N replacing O, plus added H, near the interface of an amorphous Al₂O₃ layer on amorphous InGaZnO₄, 2.7 Å into the a-InGaZnO₄ from interface 2 / HSE06 hybrid DFT (remark: one site in one model; its depth differs with its charge; this method missed its lab check) / A_iso(14N) of the atom with the highest spin population, q = +3: 36.3 MHz
Tc + Pd system (two neutral atoms in free space), lowest state found, impact parameter b = 0, vs. E_cm / scalar-relativistic Hartree-Fock (remark: not checked against measurements) / turning-point distance for a collision energy of 1 eV: 2.097 Å / turning-point distance for a collision energy of 3 eV: 1.943 Å / turning-point distance for a collision energy of 10 eV: 1.697 Å / turning-point distance for a collision energy of 30 eV: 1.418 Å / turning-point distance for a collision energy of 100 eV: 1.143 Å / turning-point distance for a collision energy of 300 eV: 0.916 Å
Y-substituted wurtzite ZnO (cation-site fraction 8.33%) with compensating cation vacancies (cation-site fraction 4.17%), fully relaxed, single Zn₄₂Y₄O₄₈ SQS / r²SCAN+rVV10 (remark: this method missed its lab check; the cell is held, and may deform if free) / high-frequency relative permittivity ε_∞ perpendicular to c: 4.24 / electronic dielectric constant along [0001]: 4.30
gaseous AlCl2(NEtMe)⁺, doublet, cation of: dichloro(ethylmethylamido)aluminium / ωB97X-D3(BJ) / Hirshfeld partial charge on aluminum: 0.60 e / Hirshfeld charge per Cl atom: -0.11 e / Hirshfeld charge on the NEtMe ligand: 0.63 e / unpaired spin population on aluminum from Hirshfeld analysis: 0.03 / Hirshfeld spin population on each Cl atom: 0.01 / integrated Hirshfeld spin density on the ethylmethylamido ligand: 0.94
Ge + Ba system (two neutral atoms in free space), most stable electronic state found within the spin-unrestricted approach / scalar-relativistic PBE0 (remark: unlike r2SCAN's) / net unpaired electron count at an internuclear distance of 0.45 Å: 2
a-SiO_x with x = 1.75 (simulation cell: Si₄₀O₇₀), reaction Si-O + H2O → Si-OH + H-O of one molecule with one Si-O bond, one typical bond, r = 1.62 Å, θ(Si–O–Si) = 127°, nearest neighbors of attacked Si: 4 O, of leaving O: 2 Si / transition-state theory on r²SCAN+rVV10 (remark: not checked against measurements; the glass is a bond-switching model; may be several orders of magnitude too high; no tunnelling or back reaction) / log10(k/s⁻¹) at 25 °C, with the molecule already next to the bond: -15.9 / log₁₀ k_eff (effective rate per bond in s⁻¹, equilibrium with 1 bar gas, 25 °C): -16.2
surface-bound SiI on (210)-oriented TiSi (silicon termination, axial lengths b < c < a) / rev-vdW-DF2 (remark: this method missed its lab check) / formation energy relative to SiH₄(g), HI(g) and H₂(g): -1.38 eV
dissociation step *CH₃C(C)CHC(C)CH₃ → *CH₃C(C)CH + *CH₃CC on N/Ru(0001) with 3.9 N atoms per nm² already on the surface, cell cross-section 1.02 nm^2 / RPBE//rev-vdW-DF2 (remark: the layer rearranges into a higher form than its reference, and a lower one may exist; the search may have missed a lower arrangement of the layer) / activation energy (E_a) relative to the adsorbed reactant state: 1.47 eV / E_a of the reverse step, with the products adsorbed apart as the reference: 0.76 eV / ΔE_TS relative to the clean surface (gas-phase reference for both): 1.05 eV
amorphous In-Ga-Zn oxide (In:Ga:Zn = 5:1:3), O atom (bonded to 2 In and 1 Zn; 3.20 Å from the defect) at an O vacancy (charge +2; the missing O was bonded to 4 In; nearest metals In at 2.2 Å, In at 2.4 Å, In at 2.4 Å, In at 2.4 Å and Zn at 3.6 Å) / LAK on r²SCAN geometries (remark: such values missed their lab check; a learned potential made the glass) / ¹⁷O NMR quadrupolar coupling parameter C_Q: 3.84 MHz
Tc + Ru system (two neutral atoms in free space), lowest-energy electronic solution found, vs. two non-interacting atoms / scalar-relativistic ωB97M-V (remark: not checked against measurements) / pair potential V(r) at r = 1.3 Å: 35.19 eV / pair potential V(r) at r = 1.4 Å: 18.79 eV / pair potential V(r) at r = 1.5 Å: 8.891 eV / pair potential V(r) at r = 1.6 Å: 3.234 eV / pair potential V(r) at r = 1.8 Å: -1.227 eV / pair potential V(r) at r = 2 Å: -1.587 eV
otherwise clean GaAs(001)-c(4×4)α, reaction PH3(g) + CH3* → PH2* + CH4(g) (exchange with a surface group; the molecule's H atom bonds to the surface group's C atom, and the rest of the molecule stays on the surface) at a surface Ga atom, a neighbouring As bears H, the dimer is the middle one of its block, 1.28 nm² cell / RPBE//r²SCAN+rVV10 (remark: not checked against measurements) / binding energy before reaction (negative if bound): -0.15 eV / energy change on going from the separated reactants to the separated products: 0.11 eV / reaction energy to the adsorbed product state, referenced to the separated reactants, before desorption: 0.21 eV / desorption energy of the gas-phase product: -0.11 eV
single-silanol-terminated (101) surface of α-cristobalite SiO₂ with a hydroxyl density of 4.9 nm⁻², etch step (*O)3SiF + PF3(g) → (*O)2SiF2 + *OPF2 (PF3 breaking the Si-O back bond), supercell cross-section 1.63 nm² / r²SCAN+rVV10 (remark: charges from the smooth valence density) / Σq_Bader (gas-derived atoms, TS): -0.11 e / Σq_Bader (gas-derived atoms, products adsorbed): -0.09 e